Calculated properties

When Ca₂FeOsO₆ [R32, #155] is calculated with r2SCAN+U, the computed Kane energy EP of the lowest direct interband transition is 0.03 eV, the computed absorption onset offset E_onset − Eg is 0.05 eV, the 589 nm birefringence is 0.452 and the refractive index at 589 nm is 2.34.

We ran r2SCAN+rVV10 on Ba₆PdTi₂O₁₁ [Immm, #71] and found that its computed Kane energy EP of the lowest direct interband transition is 0.00 eV.

We ran r2SCAN on Cr₂O₄F [P4/n, #85] (gap: HSE06, wavelength: 193, thickness: 500) and found that its computed Kane energy EP of the lowest direct interband transition is 0.07 eV.

When Ga₈Ge₂As₈H₉Cl₈F [P3m1, #156] is calculated with r2SCAN, the computed Kane energy EP of the lowest direct interband transition is 0.68 eV.

We ran r2SCAN on AlNb₂O₆ [P4₂/mnm, #136] and found that its computed Kane energy EP of the lowest direct interband transition is 0.07 eV.

We ran r2SCAN on rocksalt barium oxide [Fm-3m, #225] and found that its computed Kane energy EP of the lowest direct interband transition is 0.00 eV.

When cubic BAs [F-43m] is calculated with r2SCAN, the computed Kane energy EP of the lowest direct interband transition is 13.17 eV.

When cotunnite-type ZrO2 [Pnma] is calculated with r2SCAN, the computed Kane energy EP of the lowest direct interband transition is 0.00 eV.

When Sr₃Ca₂YAlSn₅O₁₈ [P2₁/m, #11] (gap: HSE06, wavelength: 589, thickness: 500) is calculated with r2SCAN, the computed Kane energy EP of the lowest direct interband transition is 0.25 eV.

When lithium auride [F-43m, #216] is calculated with r2SCAN, the computed Kane energy EP of the lowest direct interband transition is 5.28 eV.

When defect chalcopyrite HgIn₂Te₄ [I-4, #82] is calculated with r2SCAN+rVV10, the computed Kane energy EP of the lowest direct interband transition is 7.02 eV and the computed absorption onset offset E_onset − Eg is 0.11 eV.

When Na₂Li₂SrBi₂ [R-3m, #166] is calculated with r2SCAN, the computed Kane energy EP of the lowest direct interband transition is 5.08 eV.

When ordered In₀.₅Al₀.₅TeI₀.₅Cl₀.₅ [P3m1, #156] is calculated with r2SCAN+rVV10, the computed Kane energy EP of the lowest direct interband transition is 1.02 eV.

When titanium dioxide [Pbcn, #60] is calculated with r2SCAN, the computed Kane energy EP of the lowest direct interband transition is 0.01 eV.

When palladium dioxide [Pnnm, #58] (gap: G0W0, wavelength: 248, thickness: 500) is calculated with r2SCAN+rVV10, the computed Kane energy EP of the lowest direct interband transition is 0.07 eV.

When mercurous molybdate [C2/c, #15] is calculated with r2SCAN, the computed Kane energy EP of the lowest direct interband transition is 1.74 eV.